Calculated properties

| crystal | case | method | remark | result |
|---|---|---|---|---|
| free-standing ZrO2 slab (parent phase: monoclinic P21/c, orientation: (011), cation layers: 6) | bare surfaces | HSE06 on r²SCAN+rVV10 geometries | this method missed its lab check; the k-mesh can miss a band edge | average bulk-referenced IP of the two surfaces 6.92 eV |
| a free-standing (011) film of 7 cation layers cut from monoclinic (P21/c) HfO2 | bare | r²SCAN+rVV10 | not checked against measurements; the k-mesh can miss a band edge | ionization energy of the surface with the higher vacuum level 6.47 eV; IE (lower-E_vac face) 5.98 eV; electron affinity Eea of the termination with the higher vacuum energy 2.34 eV; E_vac − E_CBM on the side where the vacuum level is lower 1.85 eV; calculated electronic band gap (counting any surface states) 4.1 eV |
| free-standing Hf0.5Zr0.5O2 slab (parent phase: monoclinic P21/c, orientation: (-101), cation layers: 8) | Hf/Zr alternating plane by plane, εxx = εyy = +1.5%, unpassivated | r²SCAN+rVV10 | the same calculation in HSE06 missed its lab check; the k-mesh can miss a band edge | average bulk-referenced IP of the two surfaces 6.61 eV |
| 18-cation-layer unsupported (110) slab of anatase TiO2 (space group I41/amd) | bare surfaces | r²SCAN+rVV10 | the same calculation in HSE06 missed its lab check; the k-mesh can miss a band edge | average bulk-referenced IP of the two surfaces 7.30 eV |